{"formula": "tetragonal CeBiNpN₂", "sg": "I4mm", "xc": "DFT-r2SCAN", "mean Bader basin volume V_Bader of Ce [Å³]": 19.2, "mean Bader basin volume V_Bader of Bi [Å³]": 41.5, "mean Bader basin volume V_Bader of Np [Å³]": 19.7, "mean Bader basin volume V_Bader of N [Å³]": 12.8}
{"formula": "trigonal Pd₄Cu₃Zn₂", "sg": "P-3m1", "xc": "DFT-r2SCAN", "interband ε2 averaged over 800–2500 nm": 19}
{"formula": "orthorhombic Y₃Ru", "sg": "Pnma", "xc": "DFT-r2SCAN", "ρλ along the worst axis [×10⁻¹⁶ Ω m²]": 45.7}
{"formula": "orthorhombic ThNiCd", "sg": "Cmcm", "xc": "DFT-r2SCAN", "density of electronic states at εF [per eV per atom]": 0.50}
{"formula": "K3At2Cl", "sg": "P-3m1", "xc": "r2SCAN+rVV10", "formation energy [eV per atom]": -1.73}
{"formula": "monoclinic Ti₅Sn₂", "sg": "C2/m", "xc": "DFT-r2SCAN", "density of states at the Fermi energy including spin-orbit interaction [per eV per atom]": 0.73}
{"formula": "Sr2Ir5Si4", "sg": "Fmmm", "xc": "DFT-r2SCAN", "cell volume per atom [A^3/atom]": 18.0}
{"formula": "triclinic V₂MoSiO₆", "sg": "P1", "xc": "r2SCAN+U shifted to the HSE06 gap", "theoretical optical absorption onset relative to Eg [eV]": 0.18, "direct absorption edge (α = 10 μm⁻¹) [eV]": 2.16, "direct absorption coefficient at 589 nm [per μm]": 7.0, "limiting efficiency of a 0.5-micrometre-thick solar cell based on the direct absorption spectrum [%]": 19.4}
{"formula": "triclinic PtS₄F", "sg": "P-1", "xc": "r2SCAN+rVV10", "electron effective mass at 22° from the b axis [m_e]": 0.91, "electron effective mass at 21° from the a axis [m_e]": 0.99, "effective electron mass at 12° to the ab-plane normal [m_e]": 1.9}
{"formula": "Sr2Au", "sg": "Pnnm", "xc": "DFT-r2SCAN", "ε2 at 0.5 eV excluding the intraband (Drude) term": 25, "ε2 at 0.75 eV excluding the intraband (Drude) term": 25, "ε2 at 1 eV excluding the intraband (Drude) term": 21, "ε2 at 1.25 eV excluding the intraband (Drude) term": 22, "ε2 at 1.5 eV excluding the intraband (Drude) term": 22, "ε2 at 2 eV excluding the intraband (Drude) term": 9.3}
{"formula": "TbLuCu2O2Se2", "sg": "P4mm", "xc": "DFT-r2SCAN", "mh* (ab plane) [m_e]": 0.61, "effective hole mass along the crystallographic c axis [m_e]": 3.1}
{"formula": "Rb2ZnO2", "sg": "P21/c", "xc": "r2SCAN shifted to the HSE06 gap", "refractive index at 52° from [001] at a wavelength of 589 nm": 1.76, "nb(589 nm)": 1.77, "refractive index at 589 nm for light polarized at 23° to a": 1.81}
{"formula": "Na4Ca2SnAs4", "sg": "Cc", "xc": "r2SCAN+rVV10", "E_hull [meV/atom]": 0.0, "cohesive energy per atom [eV per atom]": 3.05, "crystal density [g/cm^3]": 3.42, "heat of formation with spin-orbit effects included [eV per atom]": -0.809}
{"formula": "rhombohedral Sr₃MgPdO₆", "sg": "R-3c", "xc": "DFT-r2SCAN", "Mg quadrupolar coupling constant CQ (absolute value) [MHz]": 6.03, "highest Mg NQR frequency [MHz]": 1.81, "Vzz at the O nucleus [×10²¹ V/m²]": 11.3, "O-site field-gradient asymmetry parameter": 0.13, "O quadrupolar coupling constant CQ (absolute value) [MHz]": 6.98, "highest O NQR frequency [MHz]": 2.09}
{"formula": "orthorhombic K₅AsS₄F₂", "sg": "Amm2", "xc": "r2SCAN+rVV10", "valence-band separation Ev1 − Ev2 [eV]": 0.15}
{"formula": "monoclinic Cs₂MoO₂S₂", "sg": "P2₁/c", "xc": "r2SCAN + spin-orbit coupling", "valence-band spin splitting Δv [meV]": 0.00, "valence-band spin-splitting strength αv [eV Å]": 0.00, "conduction-electron spin splitting [meV]": 0.00, "spin-splitting strength α in the conduction band [eV Å]": 0.00}
{"formula": "monoclinic CoZnSb₆", "sg": "C2/m", "xc": "r2SCAN+rVV10", "Co 3d electron count per atom (filled states)": 8.0, "centre of gravity of the occupied Co 3d states with respect to the Fermi energy [eV]": -1.88, "Zn 3d electron count per atom (filled states)": 9.9, "centre of gravity of the occupied Zn 3d states with respect to the Fermi energy [eV]": -7.62, "Sb 5s electron count per atom (filled states)": 1.8, "centre of gravity of the occupied Sb 5s states with respect to the Fermi energy [eV]": -9.39}
{"formula": "triclinic C₁₀H₁₂Br₂CuN₄O₂", "sg": "P-1", "xc": "r2SCAN+rVV10 shifted to the HSE06 gap", "theoretical optical absorption onset relative to Eg [eV]": 0.09, "direct absorption edge (α = 10 μm⁻¹) [eV]": 3.84, "direct absorption coefficient at 589 nm [per μm]": 0.00, "limiting efficiency of a 0.5-micrometre-thick solar cell based on the direct absorption spectrum [%]": 4.9}
{"formula": "orthorhombic potassium formate", "sg": "Cmcm", "xc": "DFT-r2SCAN", "H quadrupolar coupling constant CQ (absolute value) [MHz]": 0.170, "highest H NQR frequency [MHz]": 0.128, "Vzz at the C nucleus [×10²¹ V/m²]": 4.20, "C-site field-gradient asymmetry parameter": 0.35, "Vzz at the O nucleus [×10²¹ V/m²]": -13.4, "O-site field-gradient asymmetry parameter": 0.34}
{"formula": "orthorhombic V₂Ir₅Pd", "sg": "Amm2", "xc": "DFT-r2SCAN", "density of states at the Fermi energy including spin-orbit interaction [per eV per atom]": 0.52}
{"formula": "orthorhombic Ti₅NbRu₆", "sg": "Immm", "xc": "DFT-r2SCAN", "ρλ along the worst axis [×10⁻¹⁶ Ω m²]": 19.4}
{"formula": "monoclinic Gd₈Sn₃O₈", "sg": "C2/m", "case": "119Sn Mössbauer resonance", "xc": "DFT-r2SCAN", "⟨δ⟩ relative to CaSnO₃ or SnO₂ [mm/s]": 2.07}
{"formula": "monoclinic Ba₇B₄Se₁₃", "sg": "C2/c", "xc": "r2SCAN+rVV10", "E_hull [meV/atom]": 0.0, "cohesive energy per atom [eV per atom]": 4.70, "crystal density [g/cm^3]": 4.89}
{"formula": "Na2AuSb2", "sg": "C2/m", "xc": "r2SCAN+rVV10", "interband ε2 averaged over 800–2500 nm": 10}